Computed values

[DFT-r2SCAN] orthorhombic TiSnBi (Fddd): nearest neighbours (Ti–Ti) = 2.87 Å, nearest neighbours (Ti–Sn) = 2.92 Å, nearest neighbours (Ti–Bi) = 2.98 Å
[r2SCAN+U] triclinic Ca₅Co₃Si₄O₁₆ (P1̄): nearest neighbours (Si–O) = 1.62 Å, nearest neighbours (Co–O) = 2.10 Å, nearest neighbours (Ca–O) = 2.29 Å
[DFT-r2SCAN] monoclinic Rb₂Tl₂PtO₆ (C2/m): nearest neighbours (Pt–O) = 2.02 Å, nearest neighbours (Tl–O) = 2.31 Å, nearest neighbours (Rb–O) = 2.82 Å
[DFT-r2SCAN] rhombohedral CaNiGaSi (R3m): nearest neighbours (Ni–Si) = 2.30 Å, nearest neighbours (Ni–Ga) = 2.51 Å, nearest neighbours (Ca–Si) = 3.06 Å
[DFT-r2SCAN] monoclinic Hf₂Ni₇ (C2/m): nearest neighbours (Ni–Ni) = 2.31 Å, nearest neighbours (Hf–Ni) = 2.68 Å
[r2SCAN+rVV10] Sr6CuBi2 (P-62m): nearest neighbours (Sr–Cu) = 3.28 Å, nearest neighbours (Sr–Bi) = 3.43 Å
[DFT-r2SCAN] tetragonal V₄C (I4₁/amd): nearest neighbours (V–C) = 2.03 Å
[r2SCAN+rVV10] orthorhombic C₂H₉B₇Sb₂ (Pna2₁): nearest neighbours (C–H) = 1.09 Å, nearest neighbours (B–H) = 1.19 Å, nearest neighbours (C–Sb) = 2.23 Å